First-principles data

* OH-terminated amorphous Al$_{2}$O$_{3}$ (7.2 OH nm⁻²), I atom (no bond to the surface; accepting 3 H bonds from O) of reacted SiI4 (split into I3Si (on O) and I (with no bond to the surface)), coverage = 0.90/nm2: PBEsol ΔSCF on r²SCAN+rVV10 geometries (remark: not checked against measurements; one small patch, and a learned potential made the glass; the surface is metastable, as it has a lower form; other products may be lower) I 3d5/2 BE shift (reference: I attached to Si in SiI$_{4}$ vapor) -2.81 eV
* wurtzite ZnO with 16.7% Mg on the cation sublattice, single-domain (0001) epitaxial film, +3% biaxial strain, alloy modeled by one Zn$_{40}$Mg$_{8}$O$_{48}$ SQS: DFT (r2SCAN) (remark: the same calculation in r2SCAN+rVV10 missed its lab check) effective piezoelectric coefficient d$_{33}$,f of a clamped film along the film normal 13.43 pm/V
* cyclo-SiSiSi adsorption structure on Mo(321): RPBE//rev-vdW-DF2 (remark: the same calculation in rev-vdW-DF2 missed its lab check; an adsorbate's atoms are at most weakly bonded to each other) formation energy referenced to gas-phase SiH$_{4}$ and H$_{2}$ -2.86 eV
* free-standing slab model of the anatase (I41/amd) TiO$_{2}$ (112) surface containing 8 cation layers, without adsorbed species: r²SCAN on r²SCAN+rVV10 geometries (remark: not checked against measurements; these methods wrongly put other TiO2 phases below rutile) formation energy from the bulk rutile polymorph (P42/mnm) 182.7 meV per cation, bulk transformation energy from rutile (P42/mnm) to the polymorph from which the slab was cut -42.5 meV per cation
* a 2-atom In cluster on Si(111), with one H on each top Si atom, lowest form found, unreacted with the surface: DFT (PBEsol) (remark: the same calculation in r2SCAN+rVV10 missed its lab check; rests on an intact structure that is metastable against reacting with the surface) −E$_{form}$ per atom of the adsorbed cluster, relative to isolated adatoms (positive = stable) 0.13 eV, energy to remove one atom from the cluster as an isolated adatom 0.26 eV, energy released per atom on forming the adsorbed cluster from free gas-phase atoms (positive if exothermic) 1.22 eV
* aqueous cleavage of the Si-Si bond of Si(OH)-Si at a corner of a ten-atom cage cut from silicon and capped with H, as on a (111) face (a cluster model of silicon) by F⁻, 3 extra explicit H2O, [etchant] = 1 M, associative pathway: PBE0-D3(BJ)/SMD//B3LYP-D4 (remark: this method missed its lab check; no saddle was found, so a constrained structure stands in for it) ΔG‡ of TS2 (Si–Si scission, 25 °C) measured from the separated reactants 66.9 kJ mol⁻¹
* the aqueous oxidation of the Si-H bond of Si(SiH3)(SnH3)(OH)-H (a cluster model of SiGeSn) by H2O2, 3 further explicit waters, etchant at 1 mol/L, one-step oxidation: ωB97M-V/SMD//B3LYP-D4 (remark: this method missed its lab check) reactant complex (RC) electronic energy relative to infinitely separated reactants -37.1 kJ mol⁻¹, electronic energy of the post-reaction complex with respect to the separated reactants -481.4 kJ mol⁻¹
* bare NiAl(110), C atom (bonded to O and Ni; one of 2 alike) of intact adsorbed Ni(CO)4, coverage 1.08 per nm²: RPBE ΔSCF on r²SCAN+rVV10 geometries (remark: its lab check passed, but had no case like this; partly dissociated, with a bond stretched by over 18%; at best metastable, as a reacted form is lower) BE(C 1s) relative to the Fermi edge with single-line experimental calibration 286.27 eV
* amorphous phase of In-Ga-Zn-O with 1:1:2 cation stoichiometry, Zn atom (bonded to 4 O; 2.30 Å from the defect) at interstitial H (charge +1; as a hydroxyl; nearest metals Zn at 2.3 Å, In at 2.5 Å, Zn at 2.6 Å, In at 2.7 Å and Zn at 3.2 Å): DFT (r2SCAN) (remark: not checked against measurements; a learned potential made the glass; without the cell's charged background, about 0.2 eV higher per unit of positive charge; with the core hole its sign may differ) Zn 1s binding energy shift in the initial-state approximation, relative to the Zn mean in the pristine film -0.28 eV, initial-state contribution to the Zn 1s binding energy shift, referenced to the same atom with no defect present 0.12 eV
* SrRu$_{2}$Ge$_{2}$ (I4/mmm, No. 139), r2SCAN lattice parameters and atomic positions: DFT (r2SCAN) mean Fermi velocity v$_{F}$ 4.35 ×10⁵ m/s
* CH$_{2}$C(CH)CH$_{2}$* → CH$_{2}$CCH$_{2}$* + CH* on Al/Ir-terminated IrAl(110): harmonic transition-state theory on RPBE//rev-vdW-DF2 base-10 logarithm of the forward reaction rate constant in s⁻¹ at 200 °C 7.6, base-10 logarithm of the forward reaction rate constant in s⁻¹ at 300 °C 8.6, base-10 logarithm of the forward reaction rate constant in s⁻¹ at 400 °C 9.4, lg(k$_{rev}$/s⁻¹) at 300 °C, site-normalised, unit coverages 8.8
* wurtzite AlN with 16.7% Nd on the cation sublattice, fully relaxed, single Al$_{40}$Nd$_{8}$N$_{48}$ SQS: hybrid DFT (HSE06) (remark: the same calculation in r2SCAN+rVV10 missed its lab check) basal-plane high-frequency permittivity ε$_{∞}$,11, 3 ∥ c 4.83, ε$_{∞}$ parallel to c 4.93
* amorphous SiO$_{2}$ with a surface F density of 4.1 nm⁻², (dimethylamino)trimethylsilane adsorbed, A = 1.45 nm² per cell: transition-state theory on r²SCAN+rVV10 (remark: not checked against measurements; one patch of a glass that a learned potential made; the slab has a lower form) Arrhenius activation energy E$_{a}$,des for desorption of the intact molecule, T = 250 °C 0.54 eV, log10 of the pre-exponential factor for molecular desorption in s⁻¹ at 250 °C 17.9, log10 of the molecular desorption rate constant in s⁻¹ at 150 °C 11.5, log10 of the molecular desorption rate constant in s⁻¹ at 250 °C 12.7
* amorphous InGaZnO4 of low density (5.53 g/cm³), Ga atom (bonded to 4 O at 1.82 to 1.87 Å) (the highest in coupling of 3 such), defect-free, quenched sample 1: DFT (r2SCAN) (remark: such values missed their lab check; a learned potential made the glass) ⁷¹Ga quadrupolar coupling constant C_Q 17.1 MHz, quadrupolar asymmetry parameter η$_{Q}$ 0.61
* amorphous phase of In-Ga-Zn-O with 1:3:2 cation stoichiometry, O atom (bonded to 2 In and 1 Zn; 3.06 Å from the defect) at an O vacancy (charge 0; the missing O was bonded to 1 In, 1 Ga and 2 Zn; nearest metals Ga at 1.4 Å, Zn at 1.4 Å, In at 2.5 Å, Zn at 2.7 Å and Zn at 3.4 Å): DFT (r2SCAN) (remark: not checked against measurements; a learned potential made the glass; with the core hole its sign may differ) O 1s binding energy shift in the initial-state approximation, relative to the O mean in the pristine film -0.80 eV, initial-state contribution to the O 1s binding energy shift, referenced to the same atom with no defect present 0.18 eV
* magnesium monoxide, Co on the Mg site, lowest-energy configuration for each charge state: DD-r²SCAN (remark: not checked against measurements) relaxation volume in charge state 0 0.9 Å³
* amorphous Zn2SiO4, reaction Si-O + H2O → Si-OH + H-O of one molecule with one Si-O bond, at one 1.62 Å bond picked as typical, with the attacked Si bonded to 4 O, and the leaving O to 1 Si and 2 Zn at angles of 120° and 141° to the bond: PBE0-D3(BJ) on r²SCAN+rVV10 geometries (remark: not checked against measurements; a learned potential made the glass; other bonds change too; the search is unsure in glasses with a metal) energy of the unreacted molecule adjacent to the bond vs. the isolated molecule and guest-free glass 0.24 eV
* N vacancy in a TiN(001)–a-Al$_{2}$O$_{3}$–TiN(001) sandwich containing 5.2 surplus O atoms per nm², located in the electrode at a distance of 4.3 Å from interface #1, CN = 6 (Ti), areal concentration 8.6×10¹³ cm⁻²: LAK (remark: one site in one model; only its sign was checked against measurements) Δφ$_{bn}$ (positive if EWF rises) -0.02 eV
* amorphous MgSiO$_{3}$ network, reaction Si-O + H2O → Si-OH + H-O of one molecule with one Si-O bond, for one representative 1.62 Å Si–O bond, attacked Si coordinated by 4 O, leaving O by 2 Si, Si–O–Si angle 122°: transition-state theory on r²SCAN+rVV10 (remark: not checked against measurements; a learned potential made the glass; other bonds change too; may be several orders of magnitude too high; the search is unsure in glasses with a metal; the highest of 2 saddles; includes the molecule's move from another atom, where it may react more easily; rough, as the saddle's unstable mode wasn't resolved; the attacked bond doesn't fully break; no tunnelling or back reaction) log10 of the rate constant in s⁻¹ from the pre-reaction complex at 25 °C -15.0
* H-terminated Ge(110) (one H per surface Ge atom), etch step (*Ge)(*GeH)2GeH + H2O(g) → (*Ge)(*GeH)2Ge(OH) + H2(g) (H2O replacing H), simulation cell of 1.36 nm²: r²SCAN+rVV10 change in outward dipole moment per cell from the initial surface to the transition state -0.06 e Å, Hirshfeld charge on the reacting Ge atom at the transition state 0.16 e, Hirshfeld charge on the reacting O atom at the transition state -0.22 e, Δμ per cell along the outward normal (final minus initial surface, any gaseous product removed) -0.13 e Å
* amorphous oxide of In and Zn in the atomic ratio 1:3, Zn atom (bonded to 4 O; 3.87 Å from the defect) at interstitial H (charge -1; as a hydroxyl; nearest metals Zn at 2.6 Å, In at 2.7 Å, In at 2.8 Å, Zn at 2.9 Å and Zn at 2.9 Å): DFT (r2SCAN) (remark: not checked against measurements; a learned potential made the glass; it may ionize in a larger cell; metals trap two of the electrons, and in HSE06 such forms are almost never as stable as charge +1; without the cell's charged background, about 0.2 eV higher per unit of positive charge; with the core hole its sign may differ) Zn 1s binding energy shift in the initial-state approximation, relative to the Zn mean in the pristine film -0.21 eV, initial-state contribution to the Zn 1s binding energy shift, referenced to the same atom with no defect present -0.01 eV
* oxygen vacancy (V_O) in a-In$_{2}$O$_{3}$, 180-atom model no. 7: HSE06 (relaxed in HSE06) (remark: a learned potential made the glass; not checked against measurements; corrected for the glass's own relaxation) migration energy for long-range transport measured from the global-minimum site, charge state +2 1.53 eV
* bare Co(0001) surface, WF6 adsorbed, A = 0.84 nm², P = 10 Pa: transition-state theory on r²SCAN+rVV10 log10 of the equilibrium fractional coverage by the intact molecule at 250 °C, ignoring reactions -5.6
* wurtzite AlN (P63mc), B on Al's site next to a vacancy of N, charge -1, atom: Al with 3 N at 1.92 to 2.06 Å and 1 B at 2.30 Å, 1.7 Å from the defect: r²SCAN ΔSCF (remark: such values missed their lab check, which had only other elements) change in aluminum 2p binding energy from its perfect-crystal value -0.88 eV, initial-state contribution to the Al 2p core-level shift relative to the perfect crystal -0.45 eV, final-state term of the Al 2p CLS (referenced to the defect-free bulk) -0.43 eV